Simulation summary

formula & functional & remark & log10 of the forward rate constant in s⁻¹ at 200 °C & log10 of the forward rate constant in s⁻¹ at 300 °C & log10 of the forward rate constant in s⁻¹ at 400 °C & log10 of the reverse rate coefficient in s⁻¹ per surface site at 300 °C, for unit coverages of the reacting species & log10 of the reaction probability per gas-surface collision at 300 °C \\
\hline
H-transfer step from adsorbed CH$_{3}$C(CH$_{2}$)CH$_{3}$ to the Ru(10-11) surface, CH$_{3}$C(CH$_{2}$)CH$_{3}$* → CH$_{3}$C(CH)CH$_{3}$* + H* & harmonic transition-state theory on r2SCAN+rVV10//rev-vdW-DF2 & the same calculation in rev-vdW-DF2 missed its lab check on barriers & 11.0 & 11.4 & 11.7 & 6.2 & 0.0 \\